Computed values

At the HSE06 level, a substitutional silver impurity at the gold site in Sr2AuGa4Ge3 (P-4m2) (1 in 4) shows a DOS within ~0.4 eV of EF of 0.274 states/eV per atom. According to r2SCAN, Ca2Sc2AlSe6 (C2/m) has a mass per unit volume of 4.194 g cm⁻³, a mean NN distance of 2.692 Å, a cell parameter a of 6.803 Å, a lattice parameter b of 11.74 Å, a c-axis lattice parameter of 7.037 Å and a lattice angle β of the conventional cell of 109.1 degrees. At the PBEsol level, a substitutional sulfur impurity at the oxygen site (site 4 of 5) in ScAlTiO5 (Cmc2_1) (1 in 30) shows a substitutional energy of 3.79 eV. According to PBEsol, Ti4Co2Al5 (P2/m) has an average volume per atom of 15.0 A^3/atom. According to PBEsol, a substitutional phosphorus impurity at the arsenic site in EuAuAs (P6_3/mmc) (1 in 8) has a cell parameter a of 4.395 Å, a c-axis lattice parameter of 8.018 Å, an average bond length at the dopant site (3 nearest neighbors) of 2.446 Å and a relative change in volume per atom of -0.730 %. At the r2SCAN level, neutral interstitial fluorine in Rb2NaRuF6 (Fm-3m) (30-atom cell) shows a DOS within ~0.4 eV of EF of 0.154 states/eV per atom, a spin polarization ratio near the Fermi energy of -54.17 %, a total magnetic moment per cell of 2 μB and a largest on-site spin moment of 0.711 μB. At the PBEsol level, the (100) surface of Cd3Hg2SeTe4 (Imm2) (4.6 Å film) shows a theoretical band gap of 1.47 eV. According to TM, Te substituting for Bi in RbMgBi (P4/nmm) (1 in 8) has a substitutional energy of -0.37 eV. According to r2SCAN, an InGa2Sn(1 0 0) slab (P4/nmm) (4.9 Å film) has a theoretical band gap of 0.00 eV. At the PBEsol level, Fe4Co2SnSi (P-4m2) shows a DOS within ~0.4 eV of EF of 0.736 states/eV per atom and a largest on-site spin moment of 2.764 μB. At the HSE06 level, a substitutional phosphorus impurity at the germanium site (next to 4 Pt) in Ti4Pt3NiGe4 (Amm2) (1 in 8) shows a theoretical widest band gap in the vicinity of the Fermi level of 0.950 eV and a theoretical energy gap between occupied and unoccupied states of 0.000 eV. According to r2SCAN, Al substituting for Si (6-fold site) in Yb3Cu4Si4 (C2/m) (1 in 12) (remark: doubtful: two programs disagree under PBEsol) has a DOS within ~0.4 eV of EF of 3.288 states/eV per atom.